formula; symmetry; method; result
ruthenium cobalt nickel silicide RuCoNiSi₆; P3m1, #156; DFT-PBE; density of states within about 0.2 eV of the Fermi energy 0.364 states/eV per atom
MoCoNiCu; I-4m2; EAM (force field); cell volume per atom 12.3 Å³ per atom